TiNbGe2Si2 [C2] was studied in PBE, where its volume equals 15.4 Å³ per atom.